Simulation summary

When the O-site Cl dopant in a-InGaZnO₄ (270 K/ps quench) (on a host O site, original nearest neighbours Ga (1.90 Å), Ga (2.04 Å), In (2.12 Å) and In (2.30 Å)) is calculated with HSE06 (relaxed in HSE06) (remark: a learned potential made the glass; not checked against measurements; one site in one model; includes a lasting rearrangement of the glass), the incorporation energy of ½Cl₂ into the O vacancy (initial charge 0, final charge +1, Fermi energy at the CBM, negative if exothermic) is -1.50 eV and the incorporation energy of ½Cl₂ into the O vacancy (initial charge +2, final charge +1, Fermi energy at the CBM, negative if exothermic) is -0.46 eV.